With CCSD(T)//PBE0-D3(BJ), we obtain for the gas-phase reaction SeH(SH) → Se + H2S (remark: not checked against measurements; the saddle lies below the separated products; the products need a change of spin) an activation enthalpy at 298 K (one step) of 159.5 kJ/mol.
Calculations on the gas-phase reaction Hf(CH3O)(MeCp)2(CH3) + C6H5OH → Hf(OC6H5)(MeCp)2(CH3) + CH3OH (second reactant: a molecular model of a phenolic hydroxyl; surface modeled: an oxidised carbon mask, or a resist) with PW6B95-D3(BJ)//ωB97X-D3(BJ) (remark: not checked against measurements) yield an activation enthalpy at 298 K (from separated reactants, singlet path) of -6.0 kJ/mol.
With PBE0-D3(BJ), we obtain for the gas-phase reaction Zr(iBu)Cl3 → ZrHCl3 + Me2C=CH2 (remark: not checked against measurements; the saddle lies below the separated products) an activation enthalpy at 298 K (one step) of 98.3 kJ/mol and an activation entropy at 298 K and 1 bar (one step) of -7 J/(mol K).
Calculations on the gas-phase reaction In(NMe2)3 + NH3 → In(NH2)(NMe2)2 + HNMe2 with CCSD(T)//PBE0-D3(BJ) (remark: not checked against measurements; the saddle lies below the separated products; the reactants first form a complex; the barrier from the reactants' complex may be much higher) yield an activation enthalpy at 298 K (one step, from separated reactants) of -19.8 kJ/mol.